B2GP-PLYP-D3(BJ)//ωB97X-D3(BJ) predicts that dissociative electron attachment to gas-phase SO$_{2}$Br$_{2}$ yielding Br⁻ and SO$_{2}$Br (remark: not checked against measurements) has a thermochemical threshold energy at 0 K of -1.46 eV.
r²SCAN+rVV10 gives the reaction O-H* + AlMe3 → O-AlMe2* + CH4 (first ligand exchange) on α-Al$_{2}$O$_{3}$(0001), hydroxylated, 15.3 bridging OH groups/nm² (surface cell area 1.37 nm²) (remark: this method missed its lab check on barriers) an activation barrier (from the adsorbed state) of 0.84 eV, a transition-state energy (relative to the separated reactants) of -0.88 eV and a reverse barrier (from the adsorbed products) of 1.89 eV.
ωB97M-V without VV10//ωB97X-D3(BJ) predicts that gaseous PdO(OH) (name: hydroxooxopalladium) (remark: not checked against measurements) has a mean static electronic polarizability of 7.01 Å³.
harmonic transition-state theory on optB88-vdW//rev-vdW-DF2 predicts that the elementary step SiCl$_{2}$N(CH$_{3}$)$_{2}$* → N(CH$_{3}$)$_{2}$* + SiCl$_{2}$* over silicon-terminated ZrSi$_{2}$(021) indexed with c < a < b (remark: the same calculation in rev-vdW-DF2 missed its lab check on barriers) has a log10 of the forward rate constant in s⁻¹ (200 °C) of 6.1, a log10 of the forward rate constant in s⁻¹ (300 °C) of 7.2, a log10 of the forward rate constant in s⁻¹ (400 °C) of 8.0 and a log10 of the backward rate constant in s⁻¹ (300 °C, per site at unit coverages) of 4.0.
r²SCAN on r²SCAN+rVV10 geometries predicts that intact adsorbed MgCp2 on hydroxylated monoclinic HfO2(-111), with 2.3 terminal OH and 2.3 bridging OH per nm² (coverage 0.76 per nm²) (remark: partly dissociated, with a bond stretched by over 18%) has a shift of the vacuum level by the adsorbate (relative to the adsorbate-free surface) of 0.14 eV.
ωB97M-V//ωB97X-D3(BJ) gives the gas-phase ion-pair formation e⁻ + YH(NHMe)2 → Y(NHMe)2⁺ + H⁻ + e⁻ (remark: not checked against measurements) a thermochemical threshold energy at 0 K of 7.58 eV.
harmonic transition-state theory on rev-vdW-DF2 predicts that the reaction of adsorbed ScCp2Cl with adsorbed Al(C$_{2}$H$_{5}$)$_{2}$ to give adsorbed ScCp2 and adsorbed Al(C$_{2}$H$_{5}$)$_{2}$Cl on the Al/Sc-terminated (111) surface of Al$_{3}$Sc (remark: this method missed its lab check on barriers; the path may rise further; only an estimate, as no saddle converged) has a log10 of the forward rate constant in s⁻¹ (200 °C, per site at unit coverages) of 5.8, a log10 of the forward rate constant in s⁻¹ (300 °C, per site at unit coverages) of 6.7, a log10 of the forward rate constant in s⁻¹ (400 °C, per site at unit coverages) of 7.4 and a log10 of the backward rate constant in s⁻¹ (300 °C, per site at unit coverages) of 7.1.
ωB97X-D3(BJ) predicts that gaseous La(SH)3 (name: tris(sulfanyl)lanthanum) has a Hirshfeld charge on the La atom of 0.85 e and a Hirshfeld charge on each sulfanyl ligand of -0.28 e.
r²SCAN+rVV10 with HSE06 band edges gives a C substitutional on In (CIn) in zincblende InP (space group F-43m, cubic) (remark: this method missed its lab check) a highest stable charge of 1 e and a lowest stable charge of -1 e.
r²SCAN+rVV10 predicts that ferroelectric t-PbTiO$_{3}$(001) (P4mm) between (001)-oriented platinum plates with no voltage across them (17 cation planes thick, ending in PbO, fcc Pt strained to fit the film, single domain, with Ba in place of all the outermost cations at its top interface, polarized toward the top interface, planes counted from the interface that the polarization points away from) (remark: not checked against measurements) has an out-of-plane polar cation-anion offset in cation plane 7 of 0.34 Å, an out-of-plane polar cation-anion offset in cation plane 8 of 0.26 Å, an out-of-plane polar cation-anion offset in cation plane 9 of 0.33 Å, an out-of-plane polar cation-anion offset in cation plane 10 of 0.26 Å, an out-of-plane polar cation-anion offset in cation plane 11 of 0.34 Å and an out-of-plane polar cation-anion offset in cation plane 12 of 0.26 Å.
HSE06 predicts that a F interstitial ($\mathrm{F_{i}}$) in 4H-SiC (global-minimum configuration found for each charge state) (remark: not checked against measurements) has a lowest principal value of the elastic dipole (positive if it expands the crystal) (charge -1, Fermi level at the valence band top) of 11.2 eV, a middle principal value of the elastic dipole (positive if it expands the crystal) (charge -1, Fermi level at the valence band top) of 11.2 eV and a highest principal value of the elastic dipole (positive if it expands the crystal) (charge -1, Fermi level at the valence band top) of 15.9 eV.
DD-PBE0 gives O-vacancy defect in low-density a-InGaZnO$_{4}$ (4.75 g cm⁻³) (168-atom model no. 2, E$_{F}$ = E$_{CBM}$, chemical potential from ½O$_{2}$) (remark: a learned potential made the glass; not checked against measurements; the highest saddle's energy is only estimated) a lowest formation energy plus long-range migration barrier (charge +2) of 6.17 eV.
optB88-vdW//rev-vdW-DF2 gives the F-transfer step from adsorbed SiHF$_{3}$ to the W(110) surface, SiHF$_{3}$* → SiHF$_{2}$* + F* (remark: the same calculation in rev-vdW-DF2 missed its lab check; it probably has a faster way to split; the saddle is mainly another motion than the bond's breaking) an activation barrier from the adsorbed reactant of 0.32 eV and an energy of the transition state relative to the gas-phase reactant of 0.03 eV.
HSE06 predicts that an O vacancy near the interface of amorphous HfO2 on amorphous InGa3Zn2O8 (0.1 Å into the amorphous HfO2 from interface 2, total charge +2, reaction: H in the O vacancy + H on a nearby anion → the vacancy + H2) (remark: one path at one site in one model; an end point may not be fully relaxed; the reactants have a lower arrangement; not checked against measurements) has a forward barrier of 0.50 eV.
B2GP-PLYP-D3(BJ)//ωB97X-D3(BJ) gives the gas-phase ion-pair formation e⁻ + HfF2(NMe2)2 → HfF2(NMe2)⁺ + NMe2⁻ + e⁻ (remark: not checked against measurements) a thermochemical threshold energy at 0 K of 10.44 eV.
PBEsol on r²SCAN geometries predicts that S on As's site at the antiphase boundary on (110) in aluminum arsenide (AlAs) (space group F-43m, cubic) (after in-plane rigid-body translation from the ideal configuration, in the +1 charge state) (remark: not checked against measurements; the reference site may not be converged) has a segregation energy (on the site nearest the fault plane, negative if bound) of 0.501 eV and a segregation energy (on the lowest site near the fault, negative if bound) of -0.115 eV.
RPBE on r²SCAN geometries gives a vacant W site in amorphous WSi$_{2}$ (mean of the per-site values) (remark: not checked against measurements; a learned potential made the glass; sites were chosen for an easy hop of the host's atom) a formation energy (against bulk W) of 1.23 eV.
binary-encounter-Bethe (BEB) theory on Hartree-Fock orbitals with an ωB97M-V threshold predicts that gaseous RhCl (name: rhodium monochloride) (remark: not checked against measurements; Hartree-Fock's electronic state may differ from DFT's) has a peak total electron-impact ionization cross section of 9.35 Å² and an electron energy at the peak of the ionization cross section of 71 eV.
HSE06 on r²SCAN geometries predicts that an additional copper atom in the amorphous HfSiO$_{4}$ matrix (charge state +1, E$_{F}$ at midgap, averaged over the lowest-energy site of each cell) (remark: not checked against measurements; a learned potential made the glass) has a solution energy (against a free Cu atom) of -2.89 eV.
transition-state theory on HSE06-D3(BJ)//r²SCAN+rVV10 gives the etch step (*Si)2(*SiH)Si(OH) + HCl(g) → (*Si)(*SiH)SiCl(OH) + *SiH (HCl breaking the Si-Si back bond) on Si(100)-(2×1), with one OH and one H on each dimer, and every OH on the same side of the row (1.18 nm² cell) (remark: r2SCAN+rVV10 missed its lab check on barriers; a lower path may exist) a log10 of the rate of crossing the barrier in s⁻¹ (from the gas at 1 Torr, per free site, 25 °C) of -27.0, a log10 of the rate of crossing the barrier in s⁻¹ (from the gas at 1 Torr, per free site, 250 °C) of -14.2, a log10 of the rate of crossing the barrier in s⁻¹ (from the gas at 1 Torr, per free site, 600 °C) of -7.2, a log10 of the rate constant of crossing the barrier in s⁻¹ (from the adsorbed state, 25 °C) of -25.5, a log10 of the rate constant of crossing the barrier in s⁻¹ (from the adsorbed state, 250 °C) of -8.9 and a log10 of the rate constant of crossing the barrier in s⁻¹ (from the adsorbed state, 600 °C) of -0.1.
r2SCAN gives SiO$_{2}$ (space group P3$_{1}$21, trigonal) (α-quartz, uniaxial compression along [2-1-10], all other stress components relaxed) a volume change (at 12% compressive strain) of -9.0 %, a volume change (at 14% compressive strain) of -10.4 %, a volume change (at 16% compressive strain) of -11.8 %, a volume change (at 18% compressive strain) of -13.2 %, a volume change (at 19% compressive strain) of -13.8 % and a volume change (at 20% compressive strain) of -14.3 %.
a collision-limit estimate on r²SCAN-D4//PBE0-D3(BJ) gives the gas-phase reaction SnHMe3 → SnHMe2 + Me (remark: not checked against measurements) a log10 of an upper bound on the high-pressure rate constant in s⁻¹ (200 °C) of -10.7, a log10 of an upper bound on the high-pressure rate constant in s⁻¹ (300 °C) of -5.6 and a log10 of an upper bound on the high-pressure rate constant in s⁻¹ (400 °C) of -2.0.
PBE0-D3(BJ)//ωB97X-D3(BJ) gives gaseous Ir(dmae)2 (name: bis(2-dimethylaminoethoxo)iridium) (remark: not checked against measurements) a vertical ionization energy of 5.90 eV and an adiabatic ionization energy of 5.64 eV.
rev-vdW-DF2 predicts that interstitial silicon just below the tantalum (110) surface (energetically most favourable site 2.15–4.3 Å into the slab, at 1.6 Si atoms per square nanometre) (remark: metastable, as a structure with a displaced host atom lies over 1 eV lower) has a height of Si above the clean surface's top atoms of -3.34 Å, a distance from Si to the nearest Ta of 2.33 Å and a Bader charge of Si of -0.99 e.
ωB97X-D3(BJ) predicts that gaseous SnCl2(SMe2)⁺ (doublet, cation of: dichloro(dimethyl sulfide)tin) has a Hirshfeld spin population on the dimethyl sulfide ligand of 0.14.
transition-state theory on r²SCAN+rVV10 predicts that the reaction O-H* + Ru(EtCp)2 → O-Ru(EtCp)* + EtCpH (Ru(EtCp)2 = bis(ethylcyclopentadienyl)ruthenium) at a full inhibitor layer of butanal (bound by butanal + H* → C4H9O*; 3.0 per nm²) on hydroxylated monoclinic ZrO2(-111), with 4.5 bridging OH per nm² (1.33 nm² cell, gas at 10 Pa) (remark: not checked against measurements; from a constrained structure, not a true saddle; the final products' energy is unknown; with estimated vibrations) has a log10 of the net rate per site in s⁻¹, ignoring competing reactions (150 °C) of -40.3, a log10 of the net rate per site in s⁻¹, ignoring competing reactions (250 °C) of -32.9 and a log10 of the net rate per site in s⁻¹, ignoring competing reactions (350 °C) of -27.9.
PBEsol predicts that planar-constrained hexagonal h-AlN with 16.7% of the cations replaced by Mg and 8.33% by Ta (on a wurtzite-phase (0001) template at -3% epitaxial strain, single quasirandom Al$_{36}$Mg$_{8}$Ta$_{4}$N$_{48}$ supercell) (remark: not checked against measurements) has a lattice constant a of 3.093 Å and a lattice constant c of 4.614 Å.
HSE06+rVV10 on r²SCAN+rVV10 geometries gives one Cr atom on a free-standing 1H-WS$_{2}$ monolayer with a top-bottom S vacancy pair at the closest possible separation (remark: not checked against measurements; assumes that the spin changes freely) a barrier to pass through the sheet from where it lands of 4.49 eV.
CCSD(T)//PBE0-D3(BJ) predicts that the gas-phase reaction Mo(tBu)F5 → MoF5 + tBu has a bond dissociation enthalpy at 298 K of 117.3 kJ/mol.
CCSD(T)//ωB97X-D3(BJ) predicts that the gas-phase fragmentation of B(CF$_{3}$) into atomic boron and CF$_{3}$ (remark: not checked against measurements) has a bond dissociation energy at 0 K of 3.38 eV.
PBE0-D3(BJ)/SMD//B3LYP-D4 predicts that the aqueous cleavage of the Si-O bond of Si(OSiH3)2(OCH3)-OSiH3 (a cluster model of SiO2) by F⁻ (3 further explicit waters, etchant at 1 mol/L, associative path) (remark: this method missed its lab check; in ωB97M-V/SMD it lies below a neighboring minimum, so is no barrier from that side) has a Gibbs energy of the first transition state relative to the separated reactants (Si-F forms, 25 °C) of 50.7 kJ/mol.
PBE0-D3(BJ) on r²SCAN+rVV10 geometries gives the reaction La-O + H2O → La-OH + H-O of one molecule with one La-O bond in La$_{2}$Si$_{2}$O$_{7}$ in non-crystalline form (one representative bond of length 2.43 Å between the attacked La (bound to 8 O) and the departing O (bound to 1 Si and 2 La, at 108° and 157° to the bond)) (remark: the same calculation in r2SCAN+rVV10 missed its lab check on reaction energies; a learned potential made the glass; other bonds change too; the search is unsure in glasses with a metal) a reaction energy (from the free gas and the empty glass, negative if favourable) of -0.33 eV.